Computed values

compound, space group, system, functional, result
Ni₂TeSe₃S₃, #157, superlattice with a 1 + 1 repeat, GGA-PBEsol, bulk modulus B 66 GPa
GaHf₂C, #166, -, rMS-RPBEl, density of electronic states g(E) within roughly 0.4 eV on either side of the Fermi level 0.290 states/eV per atom